Computed values

crystal; case; theory; remark; result
amorphous HfO₂ with 6.7 OH/nm²; "reaction HfCl4 → HfCl3* + Cl* at a full inhibitor layer of butyl(dimethylamino)dimethylsilane (bound by SiMe2(nBu)(NMe2) + H* → SiC6H15* + C2H7N; 2.5 per nm²), less one molecule per cell,, 1.19 nm² cell, gas at 10 Pa"; transition-state theory on rev-vdW-DF2//r²SCAN+rVV10; "not checked against measurements; an unconfirmed saddle; one patch of a glass that a learned potential made; the product can fall back, so it assumes a further step that takes 1 s; with estimated vibrations"; "log10 of net reaction events per site per second at 150 °C, disregarding competing reactions -7.2; log10 of net reaction events per site per second at 250 °C, disregarding competing reactions -6.3; log10 of net reaction events per site per second at 350 °C, disregarding competing reactions -7.3"
bare W(110) surface; reaction SiMe2(tBu)(NMe2) → SiMe2(tBu)* + NMe2* (SiMe2(tBu)(NMe2) = (tert-butyl)(dimethylamino)dimethylsilane), 1.13 nm² cell, gas at 10 Pa; transition-state theory on r²SCAN+rVV10; "this method missed its lab check on sticking probabilities; with estimated vibrations"; "log₁₀ of the Arrhenius prefactor for the surface reaction starting from the adsorbed state, in s⁻¹, at 250 °C 12.5; log k (base 10, k in s⁻¹) for the surface reaction from the adsorbed state at 250 °C 5.8"
clean (100)-oriented TiN surface; "reaction [C7H8N]* + MoO2Cl2 → Cl* + [C7H8N]MoO2Cl at a full inhibitor layer of p-toluidine (bound by toluidine → C7H8N* + ½ H2; 5.6 per nm²), less one molecule per cell,, 1.78 nm² cell, gas at 10 Pa"; transition-state theory on r²SCAN+rVV10; "not checked against measurements; from a constrained structure, not a true saddle; in the adsorbed product the ligand only bridges to the surface; the top may be a constrained point on the way into the layer; with estimated vibrations"; "log10 of net reaction events per site per second at 250 °C, disregarding competing reactions -15.6; log10 of net reaction events per site per second at 400 °C, disregarding competing reactions -12.5; log10 of net reaction events per site per second at 550 °C, disregarding competing reactions -10.5"
amorphous SiO₂ with 4.1 OH/nm²; "reaction Mo(CO)6 → Mo(CO)5* + CO at a full inhibitor layer of octylphosphonic acid (bound by OctPO3H2 + OH* → PC8H18O3* + H2O; 4.1 per nm²), 1.45 nm² cell, gas at 10 Pa"; transition-state theory on rev-vdW-DF2//r²SCAN+rVV10; "not checked against measurements; from a constrained structure, not a true saddle; one patch of a glass that a learned potential made; the final products' energy is unknown; the slab has a lower form; with estimated vibrations"; "log10 of net reaction events per site per second at 150 °C, disregarding competing reactions -72.5; log10 of net reaction events per site per second at 250 °C, disregarding competing reactions -58.7; log10 of net reaction events per site per second at 350 °C, disregarding competing reactions -49.4"
Ru(0001) with O adatoms occupying 25% of the hcp hollow sites in a (2×2) array; "reaction [C2H6N]* + Ru(EtCp)2 → EtCp* + [C2H6N]Ru(EtCp) (Ru(EtCp)2 = bis(ethylcyclopentadienyl)ruthenium) at a full inhibitor layer of (dimethylamino)trimethylsilane (bound by SiMe3(NMe2) → SiC3H9* + C2H6N*; 1.1 per nm²), 1.76 nm² cell, gas at 10 Pa"; transition-state theory on rev-vdW-DF2//r²SCAN+rVV10; "not checked against measurements; a lower path may exist; a structure isn't fully relaxed; from a constrained structure, not a true saddle; with estimated vibrations"; log k (base 10, k in s⁻¹) for the surface reaction from the adsorbed state at 250 °C -17.2
bare Cu(111); "reaction HfCp(NMe2)3 → C11H22HfN3* + H* (by C-H scission; HfCp(NMe2)3 = (cyclopentadienyl)tris(dimethylamido)hafnium) at a full inhibitor layer of (dimethylamino)dimethyl(octyl)silane (bound by SiMe2(nOct)(NMe2) → SiC12H28N* + ½ H2; 1.3 per nm²), less one molecule per cell,, 1.48 nm² cell, gas at 10 Pa"; transition-state theory on rev-vdW-DF2//r²SCAN+rVV10; "not checked against measurements; with estimated vibrations"; "kB T² d ln k/dT for the reaction from the adsorbed state at 250 °C 0.50 eV; log k (base 10, k in s⁻¹) for the surface reaction from the adsorbed state at 250 °C 7.9; log10 kr (reverse reaction, kr in s⁻¹) at 250 °C 10.4; log10 of the reactive uptake coefficient at 250 °C -1.0"
CoSi₂(111) terminating in a Si-Co-Si sandwich layer, without adsorbates; reaction RuO4 → RuO3* + O* (with further changes of bonds), 1.10 nm² cell; r²SCAN+rVV10; "a structure isn't fully relaxed; other bonds change too"; "dTS(Ru–O) of the bond cleaved in the reaction 2.84 angstrom; lower bound on the imaginary frequency of the transition state 93 1/cm; zero-point vibrational energy (ZPVE) correction to the transition-state energy vs separated reactants 0.04 eV"
amorphous Si3N4 with 4.3 F and 4.3 NH per nm²; reaction Ru(PhEt)(Et-chd) → Ru(PhEt)* + Et-chd (Ru(PhEt)(Et-chd) = (1-ethyl-1,4-cyclohexadiene)(ethylbenzene)ruthenium), 1.16 nm² cell, gas at 10 Pa; transition-state theory on r²SCAN+rVV10; "this method missed its lab check on sticking probabilities; a higher saddle may lie on the way; a lower path may exist; an approximate top, which may be no true saddle; crowded by its periodic images; its edge-sharing tetrahedra may be unusually reactive; one patch of a glass that a learned potential made; the slab has a lower form"; "log10 of net reaction events per site per second at 150 °C, disregarding competing reactions -14.8; log10 of net reaction events per site per second at 250 °C, disregarding competing reactions -12.1; log10 of net reaction events per site per second at 350 °C, disregarding competing reactions -10.2; log10 of net reaction events per site per second at 450 °C, disregarding competing reactions -8.9"